cyclo[CH(SiI)CHCHCHCH]* → cyclo[CH(Si)CHCHCHCH]* + I* on the Si-terminated ZrSi2(021) surface (axes c < a < b)
functional: rev-vdW-DF2
I-Si distance in the transition state (breaking bond): 2.93 Å
magnitude of the transition state's imaginary frequency (rigid slab): 30 cm-1
net Bader charge on the adsorbate in the transition state: -0.44 e
zero-point correction to the forward barrier: -0.01 eV

N on Si's site with added H near the interface of nitrided SiO2 on 4H-SiC(11-20), 2.3 Å on the 4H-SiC side of interface 1
functional: TASK
remark: one site in one model; shallow levels aren't counted; the passivant doesn't stay bonded at the defect; includes a wider rearrangement of the stack; its depth differs with its charge
stable charge with the Fermi level at the VBM of 4H-SiC: 2 e
stable charge with the Fermi level at the CBM of 4H-SiC: 0.00 e

As2Se3 in the amorphous state, one N2 molecule
functional: r2SCAN+rVV10
remark: not checked against measurements; a learned potential made the glass
solution energy at the lowest site (from the free gas, negative if bound, median over 5 cells): -0.10 eV
solution energy at the lowest site with zero-point energy (from the free gas, negative if bound, median over 5 cells): -0.07 eV

ZnO, silver on the zinc site adjacent to fluorine on the oxygen site (Ag(Zn)–F(O)), charge +1, spin 1/2, about Cs symmetry, nucleus: Ag with 3 O at 2.05 to 2.14 Å, part of the defect and with the most spin
functional: DD-PBE0 on HSE06 geometries
net spin on the atom (in its Voronoi cell): 0.422 electrons

Si(111), with one F on each top Si atom, Zr atom (in Cl3Zr; bonded to 3 Cl, and to 2 F of the surface) of reacted ZrCl4 (split into Cl3FZr (with F from the slab, on F) and Cl (on Si)), coverage 0.87 per nm²
functional: r2SCAN ΔSCF on r2SCAN+rVV10 geometries
remark: its lab check passed, but had no case like this; an idealized termination; its calibration, in a metal, may not carry over; other products may be lower; less sure, as electrons probably drifted into a level that the hole pulls down; less sure for a transition metal in a compound
core-level Zr 3d5/2 binding energy (from the vacuum level of the adsorbate-free surface, calibrated to one measured line): 188.77 eV

HfF4* → HfF3* + F* on Hf/N-terminated HfN(100)
functional: harmonic transition-state theory on RPBE//rev-vdW-DF2
log10 of the forward rate constant in s⁻¹ (200 °C): 0.4
log10 of the forward rate constant in s⁻¹ (300 °C): 2.6
log10 of the forward rate constant in s⁻¹ (400 °C): 4.2
log10 of the backward rate constant in s⁻¹ (300 °C, per site at unit coverages): 3.8
log10 of the reaction probability per collision from the gas (300 °C): 0.0

AlN, platinum on the aluminum site (Pt(Al)), net magnetization 2 μB (q = +1), 3 μB (q = 0)
functional: DD-r2SCAN
transition level above valence band (+1/0): 1.96 eV
transition level below conduction band (+1/0): 4.69 eV

La2Si2O7 in the amorphous state, reaction Si-O + NH3 → Si-NH2 + H-O of one molecule with one Si-O bond, at one 1.64 Å bond selected for low product energy, attacked Si coordinated by 4 O, leaving O by 1 Si and 2 La, its other bonds at 86° and 165° to the breaking bond
functional: transition-state theory on r2SCAN+rVV10
remark: not checked against measurements; a learned potential made the glass; other bonds change too; the search is unsure in glasses with a metal; includes the molecule's move from another atom, where it may react more easily; rough, as the saddle's unstable mode wasn't resolved; no tunnelling or back reaction
log10 of the rate constant in s⁻¹ (once the molecule is beside the bond, 400 °C): -9.0
log10 of the rate constant in s⁻¹ (once the molecule is beside the bond, 900 °C): -0.1

GaAs, beryllium on the gallium site adjacent to an arsenic monovacancy (Be(Ga)–V(As)), magnetic moment 1 μB in charge state +1 and 0 μB in charge state 0, metastable configuration in charge states +1 and 0
functional: hybrid DFT (HSE06)
remark: one charge is never the lowest (negative U); one vibration describes it poorly; from an extrapolated curve; such values missed their lab check
Huang Rhys factor (charge +1, from the geometry of charge 0): 74

non-crystalline In–Ga–Zn oxide with [In]:[Ga]:[Zn] = 10:1:1, O atom (of a hydroxyl; neighbours In at 2.08 Å (which has 3 O), In at 2.21 Å (6 O), In at 2.43 Å (5 O); H at 1.017 Å; 1.02 Å from the defect) at interstitial H (charge -1; as a hydroxyl; nearest metals In at 2.6 Å, In at 2.6 Å, In at 2.7 Å, In at 2.8 Å and In at 3.1 Å)
functional: HSE06 ΔSCF on r2SCAN geometries
remark: a learned potential made the glass; it may ionize in a larger cell; metals trap two of the electrons, and in HSE06 such forms are almost never as stable as charge +1; without the cell's charged background, about 0.2 eV higher per unit of positive charge
core-level O 1s binding-energy shift (relative to its element's mean in the defect-free film): 1.17 eV

the reaction Hf(CH2)* → Hf* + CH2* on Si-terminated HfSi(210) (axes b < c < a)
functional: RPBE//rev-vdW-DF2
remark: this method puts whole depositions too far uphill
reaction energy (each species adsorbed separately): 0.56 eV

monoclinic Ga2O3, sulfur on the oxygen site (S(O)), charge +1, spin 1/2, on the O site with 3 Ga at a mean 1.91 Å, about C1 symmetry, nucleus: Ga with 5 O at 1.92 to 2.12 Å and 1 S at 2.32 Å, 2.32 Å from the atom with the most spin
functional: DD-PBE0 on HSE06 geometries
remark: this charge is never the stable one; the sign means little, as η is near 1
quadrupole coupling eQVzz/h of ⁶⁹Ga: 8.82 MHz

amorphous In-Ga-Zn oxide (In:Ga:Zn = 3:1:1), O atom (bonded to 2 In and 1 Zn; to 3 In and 1 Zn without the defect; 2.85 Å from the defect) at an O vacancy holding one H (charge -1; as H on metal; the missing O was bonded to 3 In and 1 Ga; nearest metals Ga at 1.6 Å, In at 1.8 Å, In at 2.3 Å, In at 2.7 Å and In at 3.4 Å)
functional: DFT (r2SCAN)
remark: not checked against measurements; a learned potential made the glass; metals trap two of the electrons, and in HSE06 such forms are almost never as stable as charge +1; without the cell's charged background, about 0.2 eV higher per unit of positive charge; with the core hole its sign may differ
initial-state O 1s binding-energy shift (relative to its element's mean in the defect-free film): -0.47 eV
initial-state O 1s binding-energy shift (relative to the same atom without the defect): -0.16 eV

zinc-blende AlP (space group #216), lanthanum on the aluminum site (La(Al)), with 1 × 10²⁰ cm⁻³ of charge-neutral defects
functional: r2SCAN + T-matrix and Boltzmann transport
remark: this method missed its lab check
mean phonon-defect scattering rate (1 THz): 14 ns⁻¹
mean phonon-defect scattering rate (1.5 THz): 160 ns⁻¹
mean phonon-defect scattering rate (2 THz): 38 ns⁻¹
mean phonon-defect scattering rate (3 THz): 73 ns⁻¹
mean phonon-defect scattering rate (4 THz): 100 ns⁻¹
mean phonon-defect scattering rate (6 THz): 89 ns⁻¹

formation of Al(Me-amd)(CH3)* and CH3* from Al(Me-amd)(CH3)2* at the Al/Ru-terminated (110) surface of RuAl, Me-amd: N,N'-dimethylacetamidinate
functional: harmonic transition-state theory on optB88-vdW//rev-vdW-DF2
remark: the same calculation in rev-vdW-DF2 missed its lab check on barriers
log10 of the forward rate constant in s⁻¹ (200 °C): 11.1
log10 of the forward rate constant in s⁻¹ (300 °C): 11.4
log10 of the forward rate constant in s⁻¹ (400 °C): 11.6
log10 of the backward rate constant in s⁻¹ (300 °C, per site at unit coverages): 7.1
log10 of the reaction probability per collision from the gas (300 °C): 0.0

non-crystalline In–Ga–Zn oxide with [In]:[Ga]:[Zn] = 1:4:1, Ga atom (neighbours O at 1.84, 1.85 and 1.85 Å; nearest metal Ga at 3.06 Å; 1.69 Å from the defect) with the most spin in its sphere at an O vacancy with one H 4.3 Å away (charge 0; as H on metal; the missing O was bonded to 3 Ga; the metals nearest to the vacant site are Ga at 1.7 Å, Zn at 2.0 Å, In at 2.1 Å, Ga at 3.1 Å and Zn at 3.4 Å)
functional: HSE06 on r2SCAN geometries
remark: a learned potential made the glass; this form is never the stable one in HSE06
net s spin on the atom (in its PAW sphere): 0.094 electrons
net p spin on the atom (in its PAW sphere): 0.108 electrons
net d spin on the atom (in its PAW sphere): 0.009 electrons

CH3CH* → CH2CH* + H* step on a η2-CuAl(001) slab with Al/Cu termination, Miller indices referred to axes b < c < a
functional: optB88-vdW//rev-vdW-DF2
remark: the same calculation in rev-vdW-DF2 missed its lab check
activation barrier from the adsorbed reactant: 1.15 eV

V_O in a-Ga-Sn-O (Ga:Sn = 1:1), site mean
functional: DFT (r2SCAN)
remark: a learned potential made the glass; not checked against measurements; the RPA puts such levels lower in energy; some of its traps are shallow in r2SCAN, and may ionise in a larger cell; at some sites another trap is over 1 eV lower
transition level below conduction band (+2/0): -0.23 eV
transition level below conduction band (+2/0, after any downhill hop at each charge): -0.34 eV
transition level below conduction band (+2/0, with both charges kept at one site): 0.00 eV

substitutional Ga at a site 2.3 Å below the Ru(10-11) surface
functional: BEEF-vdW on rescaled rev-vdW-DF2 geometries
remark: the same calculation in rev-vdW-DF2 missed its lab check on pure metals
substitution energy (Ga taken from gaseous GaH3 minus 3/2 H2, Ru returned to solid Ru): -1.29 eV
segregation energy (from the like site 4.4 Å deep, negative if this site is favored): 0.15 eV

oxygen vacancy near the Al2O3/GaN(0001) interface, 4.8 Å inside the a-Al2O3 layer, measured from interface 1 with the Ga-face (0001) of GaN
functional: hybrid DFT (HSE06)
remark: one site in one model; a lower state of another sort isn't counted; a lower structure may be missing; this method missed its lab check
transition level above valence band of GaN (+2/0): 2.05 eV

elementary step Si3H8* → SiH3SiHSiH3* + H* on TaSi2(10-12) (Si termination) with CH3O pre-adsorbed at 7.9 per nm², simulation cell of 1.53 nm² in the surface plane
functional: RPBE//rev-vdW-DF2
remark: the surface itself rearranges; the layer rearranges into a lower form than its reference; an adsorbed state may be short-lived; it may split as it lands; the layer has a lower arrangement that the search missed; counts from the reactant's rearranged layer; the top may be too high, as its layer is in a higher form than the reactant's; the search may have missed a lower arrangement of the layer; may include a further rebuilding of the surface; getting through the layer probably has a higher barrier; only an estimate, as no saddle converged; further bonds break past the saddle; the reactant is unbound in this method, so this means little
activation barrier from the adsorbed reactant: 2.66 eV

the reactant complex of the gas-phase protolysis Al(C2H5)(NH2)2 + NH3 → Al(NH2)3 + C2H6, singlet
functional: ωB97X-D3(BJ)
H-C distance (bond that the reaction forms): 3.08 Å
H-C Mayer bond order (bond that the reaction forms): 0.00

HfZrO4 (space group #7), lanthanum on the hafnium site adjacent to an interstitial hydrogen atom (La(Hf)–H(i)), polar orthorhombic phase, Hf and Zr in alternate (001) planes, charge -1, spin 1/2, about C1 symmetry, nucleus: Zr with 7 O at 2.07 to 2.30 Å, with the most spin
functional: PBEsol on HSE06 geometries
remark: hardly checked against measurements for such a metal; this charge is never the stable one; the orbital term is left out, and may be large; the isotropic part lacks core polarization
axial ⁹¹Zr hyperfine coupling b (A∥ = a + 2b): -14.7 MHz

Si-H scission by OH⁻ (aq., SiH(GeH3)(OH)-H cluster for SiGe), with 3 extra explicit water molecules and 1 M etchant, via an associative route
functional: DLPNO-CCSD(T)/CBS//B3LYP-D4 plus ωB97M-V/SMD solvation
remark: this method missed its lab check
Gibbs energy barrier at 25 °C (largest rise from the reactants or any minimum reached first): 68.3 kJ/mol
log10 of the Eyring rate per bond in s⁻¹ (25 °C, 1 mol/L of etchant): 0.8

aqueous [La(SO4)(OH)(H2O)6], distorted dodecahedral, singlet, ligand bound by 1 sulfuryl O; ligand, in any protonation state: sulfate
functional: ωB97M-V/SMD//B3LYP-D4 with no outer waters
intrinsic atomic orbital charge on La: 1.69 e
intrinsic atomic orbital charge on the SO4 ligand: -1.59 e
mean intrinsic atomic orbital charge per water ligand: 0.09 e
intrinsic atomic orbital charge on the hydroxide ligand: -0.61 e
intrinsic atomic orbital charge on the most positive H: 0.428 e

Ru substituting for Al at the coincidence interface of RhAl(110) with O-terminated α-quartz SiO2(0001), one solute atom per 1.25 nm², matched at 10:6 surface cells, rotated by 0°, SiO2 strained by 0.9% and -1.1%
functional: DFT-PBEsol
remark: not checked against measurements; an idealized interface, with no sites tried inside the SiO2; the partner has distorted
segregation energy from a substitutional site in bulk RhAl (negative if bound) (most stable site): -0.46 eV

diamond-cubic Ge (space group Fd-3m), P on Ge's site next to Sb on Ge's site, at the measured lattice, charge 0, C3v symmetry, atom: the defect's P, with 3 Ge as neighbours
functional: DFT (r2SCAN)
on-site force constant (stiffest axis, with all other atoms held): 13.0 eV/Å²
on-site force constant (middle axis, with all other atoms held): 13.0 eV/Å²
on-site force constant (softest axis, with all other atoms held): 3.11 eV/Å²

the reaction CH3N(CH)CH2CH(CH3)O* + O* → CH3N(C)CH2CH(CH3)O* + OH* on Ni(111)
functional: optB88-vdW//rev-vdW-DF2
remark: the same calculation in rev-vdW-DF2 missed its lab check; only an estimate, as no saddle converged
activation barrier from the separately adsorbed reactants: 0.71 eV

reaction (MeCp)* → cyclo[C(CH2)CHCHCHCH]* + H* on Al-terminated D023-ZrAl3(110)
functional: rev-vdW-DF2
remark: this method missed its lab check
activation barrier from the adsorbed reactant: 1.28 eV

hexagonal La2O3 (space group #164), aluminum on the lanthanum site adjacent to strontium on the lanthanum site (Al(La)–Sr(La)), charge 0, spin 1/2, about C1 symmetry, nucleus: Sr with 6 O at 2.39 to 2.81 Å, part of the defect, 5.46 Å from the atom with the most spin
functional: PBEsol on HSE06 geometries
remark: a lower, rearranged state exists
quadrupole coupling eQVzz/h of ⁸⁷Sr: 83.3 MHz
net spin on the atom (in its Voronoi cell): 0.000 electrons

hydroxylated α-Al2O3(0001), with 15.3 bridging OH per nm², reaction O-H* + O-AlMe2* → (O)2AlMe* + CH4 (later ligand exchange; following O-H* + AlMe3 → O-AlMe2* + CH4; the grafted Al is bonded to one O and one OH of the surface), 1.37 nm² cell
functional: RPBE//r2SCAN+rVV10
remark: not checked against measurements
reaction energy (to the separated products, at the best site found): -1.92 eV

LiIr3 (space group #44), (010) single crystal, transport along [100], fully diffuse surface scattering (p = 0)
functional: r2SCAN + a Boltzmann size-effect model
remark: not checked against measurements; its bulk resistivity comes from a calculation that missed its lab check
square-wire resistivity at 295 K (5 nm wide): 13.6 μΩ cm
square-wire resistivity at 295 K (10 nm wide): 11.4 μΩ cm
square-wire resistivity at 295 K (20 nm wide): 10.2 μΩ cm